compound & space group & case & functional & remark & result \\
\hline
polar orthorhombic (Pca21) Hf0.5Zr0.5O2 with Ba on 3.12% of the cation sites and compensating vacancies on 1.56% of the O sites & - & (001) film under -1% biaxial strain, one quasirandom Zr16Hf15BaO63 supercell, lowest of the unconstrained polarization-reversal paths found, 32 f.u. reversed & r2SCAN & not checked against measurements & activation barrier for ferroelectric switching 33.1 meV per formula unit \\
RhAl intermetallic & Pm-3m, no. 221 & La diffusion via vacancies, substitutional on the Al site, paired with V_Al & RPBE on r²SCAN geometries & not checked against measurements & impurity–vacancy binding energy (positive if attractive) 0.43 eV \\
a-In-Ga-O (cation ratio In:Ga = 1:5) & - & O atom (bonded to 1 In and 2 Ga; 3.24 Å from the defect) at an O vacancy holding two H (charge +2; as one H on metal and a hydroxyl; the missing O was bonded to 1 In and 2 Ga; nearest metals Ga at 1.8 Å, Ga at 1.9 Å, In at 2.3 Å, Ga at 3.1 Å and Ga at 3.3 Å) & r2SCAN & not checked against measurements; a learned potential made the glass; without the cell's charged background, about 0.2 eV higher per unit of positive charge; with the core hole its sign may differ & initial-state O 1s core-level binding energy shift relative to the O average in the defect-free film -0.06 eV; initial-state O 1s core-level binding energy shift relative to the same atom in the defect-free structure -0.01 eV \\
short-circuited Ru(0001)/wurtzite Al0.67Sc0.33N(0001)/Ru(0001) capacitor & - & 8 cation planes thick, ordered alloy with zigzag chains of the rarer cation, hcp Ru strained to fit the film, abrupt single-domain model, with 1 N added for each outermost cation at its top interface, polarized toward the top interface & RPBE on r²SCAN+rVV10 geometries & not checked against measurements & E⊥ in the film (normal to the film plane, negative if opposing P) 2.3 MV/cm \\
wurtzite ZnO(0001) film sandwiched between C-terminated TaC(111) electrodes under short-circuit conditions & - & tFE = 8 cation layers, TaC (rock salt) strained to the FE, abrupt interfaces, single domain & r²SCAN+rVV10 & not checked against measurements & minimum principal strain of the electrode matched to the film (tensile positive) 2.5 %; electrode ε1 (higher principal value, matched to film, tensile +) 2.5 % \\
pristine wurtzite ZnO(10-10) & - & Si atom (in Cl3Si; bonded to 3 Cl, and to Zn of the surface) of the adsorbed product of the step SiCl3* → SiCl2* + Cl* (earlier: Si2Cl6 dissociates at its bond to SiCl3; SiCl3 = trichlorosilyl), at a coverage of 0.75/nm² & r²SCAN ΔSCF on r²SCAN+rVV10 geometries & not checked against measurements; the product may have lower forms & Si 2p3/2 core-level shift (CLS) from the line of Si with bonds to 3 Cl and to Si in gas-phase Si2Cl6 -2.12 eV; initial-state contribution to the Si 2p3/2 core-level shift relative to Si bonded to 3 Cl and Si in gas-phase Si2Cl6 -0.99 eV; Si 2p3/2 BE shift due to final-state effects (ref. Si bound to 3 Cl and Si in Si2Cl6 vapour) -1.13 eV \\
α-Al2O3 & - & As dopant on an Al site, spin magnetic moments of 1 and 0 μB in charge states -3 and -4, respectively, metastable in charge state -3 & r2SCAN & one charge is never the lowest (negative U); an unsure charge correction & configuration coordinate displacement ΔQ for the -3/-4 transition 5.09 amu^½ Å; largest shift in atomic position between the relaxed -3 and -4 charge states 0.54 Å \\
amorphous phase of In-Ga-Zn-O with 3:1:1 cation stoichiometry & - & metal with a share of the trapped electrons at an O vacancy holding one H (charge -1; with two electrons trapped on metals) & LAK ΔSCF on r²SCAN geometries & not checked against measurements; a learned potential made the glass; without the cell's charged background, about 0.2 eV higher per unit of positive charge; most sites may ionize in a larger cell; some sites aren't minima in HSE06; some sites include a lasting rearrangement of the glass; most sites are probably less stable than at charge +1 & Ga 2p BE shift vs. the defect-free film's Ga mean (average of 14 Ga sites) -0.50 eV; ΔEB(Ga 2p) relative to the Ga average in the defect-free film (minimum of 14 Ga sites) -0.98 eV; Ga 2p BE shift vs. the defect-free film's Ga mean (highest of 14 sites occupied by Ga) 0.07 eV \\
an extra Co atom in amorphous Ta2O5 & - & charge +2, mean over cells' lowest sites & r2SCAN & this method missed its lab check; a learned potential made the glass & nearest-neighbour distance from Co 1.96 Å \\
Pt2Al3 intermetallic & P-3m1, no. 164 & freestanding 1.17-nm-thick (10-10)-oriented thin film, 10-atomic-layer slab with two Al-terminated surfaces & PBEsol + non-self-consistent spin-orbit coupling on rescaled r²SCAN geometries & - & density of states at the Fermi level 0.156 states/(eV atom) \\
uncovered (111) face of palladium & - & Co atom (in C6H5CoO; bonded to 6 C, and to 2 Pd of the surface) of the adsorbed product of the step CoCp(CO)2 → Co(C5H5)(CO)* + CO*, at a coverage of 0.95/nm² & PBEsol ΔSCF on r²SCAN+rVV10 geometries & its lab check passed, but had no case like this; may be in another magnetic state; its calibration, in a metal, may not carry over; the product may have lower forms; less sure for a transition metal in a compound & BE(Co 2p3/2) relative to the Fermi edge with single-line experimental calibration 778.56 eV \\
otherwise hydrogen-terminated Si(001) 2x1 surface & - & reaction SnH2* → Sn* + H2(g) (elimination from an adsorbed fragment; the group's H leaves with one of its own H atoms) bridging the two atoms of one dimer (Si and Si), 2.36 nm² supercell & rev-vdW-DF2//r²SCAN+rVV10 & not checked against measurements & reaction energy to the separated products 0.09 eV \\